Q: What does r2SCAN give for Zn2SnO4 (P4122) with Sb on 12.5% of the Zn sites (3.1×10²¹ cm⁻³) (periodic array of neutral dopants, site beside 4 O, at the undoped r2SCAN lattice, site symmetry 2) (remark: not checked against measurements)?
A: The ⟨dNN⟩ around Sb is 2.127 angstrom, the minimum nearest-neighbour distance of Sb is 2.050 angstrom, the maximum nearest-neighbour distance of Sb is 2.205 angstrom, the Sb off-centering distance is 0.13 angstrom, the mean undoped-host bond length at the substitution site is 1.994 angstrom and the direction-averaged linear strain of the lattice at zero stress is 1.645 %.